Crystal, System, Method, Remark, ε(0/-1) − E_VBM at ΔV/V = -1.5% (hydrostatic) [eV], ε(0/-1) − E_VBM at ΔV/V = +1.5% (hydrostatic) [eV], "Defect level E(0/-1) − E_v, (001) biaxial strain of -2% [eV]", "Defect level E(0/-1) − E_v, (001) biaxial strain of +2% [eV]", "Thermodynamic transition level (0/-1) relative to the valence band maximum, uniaxial stress along [100] giving -1% strain, energetically preferred orientation [eV]", "Thermodynamic transition level (0/-1) relative to the valence band maximum, uniaxial stress along [100] giving +1% strain, energetically preferred orientation [eV]"
low quartz (SiO2), "Ga–C defect pair (Ga_Si–C_Si), lowest formation energy configuration for each q", HSE06, the supercell may bias an open shell's anisotropy; its two charges lie on unlike sites or axes; not checked against measurements, 2.194, 2.311, 2.149, 2.351, 2.268, 2.275